r2SCAN with HSE06 band edges run on HfNa₂Si₂O₇ in P1̄, triclinic, Dy-for-Na substitution, site 2i at 0.26 0.15 0.51 finished: unpaired electron count excluding 4f shells at charge +2 = 0.00, unpaired electron count excluding 4f shells at charge +1 = 1, unpaired electron count excluding 4f shells at charge 0 = 0.00
r2SCAN with HSE06 band edges run on SmSr₂SbO₆ in P2₁/c, monoclinic, Sm monovacancy finished: unpaired electron count excluding 4f shells at charge +3 = 0.00, unpaired electron count excluding 4f shells at charge +1 = 0.00, unpaired electron count excluding 4f shells at charge 0 = 1, unpaired electron count excluding 4f shells at charge -1 = 0.00, unpaired electron count excluding 4f shells at charge -2 = 1, unpaired electron count excluding 4f shells at charge -3 = 0.00